Simulation summary

monoclinic GaAlPSb (0 1 0) (Cm, No. 8) (10.2 Å slab) was studied in MACE-MPA-0 (machine-learned potential), where its γ_surf equals 0.5 J m-2.
The (100) surface of PtPd5 (C2/m) (9.0 Å film) was studied in MACE-MPA-0 (machine-learned potential), where its γ_surf equals 1.4 J m-2.
Within DFT-PBEsol, monoclinic ScPb2BiO6 (0 1 0) (P21/c, No. 14) (11.7 Å slab) is found to have a γ_surf of 0.9 J m-2.
tetragonal MnPd4Al5 (1 1 0) (P4/mmm, No. 123) (6.4 Å slab) was studied in DFT-PBEsol, where its γ_surf equals 1.5 J m-2.